According to DFT-PBE, Na substituting for Ag in silver subfluoride (Ag2F) [P-3m1] (25% Na) has an average DOS within approximately ±0.4 eV of the Fermi level of 0.123 states/eV per atom.

According to DFT-PBE, S-site Cl (4-fold site) in V2In2O3S3 [C2] (11.1% Cl) has an average DOS within approximately ±0.4 eV of the Fermi level of 0.359 states/eV per atom, a spin polarization P close to the Fermi level of 63.03 %, a total spin moment per cell of 11.83 μB and a highest spin magnetic moment among all atomic sites of 1.425 μB.

According to DFT-PBEsol, W6Mo [C2/m] has an average DOS within approximately ±0.4 eV of the Fermi level of 0.488 states/eV per atom.

At the DFT (r2SCAN) level, a neutral Si interstitial in HfZr2TiSi4 [Pm] (32-atom cell) shows an average DOS within approximately ±0.4 eV of the Fermi level of 0.334 states/eV per atom.

At the DFT-PBEsol level, Si substituting for As in Ni2Zn2SbAs [P4mm] (1 in 4) shows an average DOS within approximately ±0.4 eV of the Fermi level of 0.402 states/eV per atom.

At the DFT-PBE level, a neutral Re interstitial in Re7B3 [P63mc] (40-atom cell) shows an average DOS within approximately ±0.4 eV of the Fermi level of 0.507 states/eV per atom.

According to DFT (r2SCAN), Ga3Te4 [I41/amd] has an average DOS within approximately ±0.4 eV of the Fermi level of 0.273 states/eV per atom.

At the DFT (LDA) level, a neutral Nb vacancy in NbTaC [P2/m] (24-atom cell) shows an average DOS within approximately ±0.4 eV of the Fermi level of 0.509 states/eV per atom.

At the DFT-PBEsol level, N-site C in NbTaN [P3m1] (1 in 9) shows an average DOS within approximately ±0.4 eV of the Fermi level of 0.407 states/eV per atom.

According to DFT-PBEsol, Ga-site Si in GaPdLiCl6 [P-31c] (1 in 4) has an average DOS within approximately ±0.4 eV of the Fermi level of 0.479 states/eV per atom.

At the rSCAN level, a neutral Br interstitial in V2ScN2Br [P-6m2] (24-atom cell) shows an average DOS within approximately ±0.4 eV of the Fermi level of 0.554 states/eV per atom, a spin polarization P close to the Fermi level of 30.62 %, a total spin moment per cell of 9.33 μB and a highest spin magnetic moment among all atomic sites of 1.508 μB.

At the DFT-PBE level, a neutral Ge antisite on the C site (site 2 of 5) in Si6C5Ge [P1] (24-atom cell) shows an average DOS within approximately ±0.4 eV of the Fermi level of 0.083 states/eV per atom.

At the GFN1-xTB (tight binding) level, a neutral Ti interstitial in TiS2 [P-3m1] (27-atom cell) (remark: doubtful: it relaxed to a cell whose proportions differ from the given one's by over 8%) shows an average DOS within approximately ±0.4 eV of the Fermi level of 0.932 states/eV per atom.

According to DFT-PBEsol, TaTiC2 [R-3m] has an average DOS within approximately ±0.4 eV of the Fermi level of 0.290 states/eV per atom.

At the DFT-PBE level, In-site Hg in Ag3InO2 [R-3m] (1 in 4) shows an average DOS within approximately ±0.4 eV of the Fermi level of 0.124 states/eV per atom.

According to TPSS, W-site Nb (site 5 of 5) in ordered WGe0.4Si1.6 [I4mm] (20% Nb) has an average DOS within approximately ±0.4 eV of the Fermi level of 0.201 states/eV per atom.